Simulation summary

Formula & Space group & Functional & Result \\
\hline
Sc$_6$Tl$_2$Sb$_3$Se$_6$ & P$\bar{3}$1m, #162 & r2SCAN meta-GGA & shear modulus 23 GPa; Young's modulus 59 GPa \\
Cs$_2$Ge$_2$SiO$_7$ & Pmn2$_1$, #31 & r2SCAN+rVV10 & density 4.48 g/cm³; energy above competing phases 47 meV/atom; cohesive energy 5.09 eV/atom \\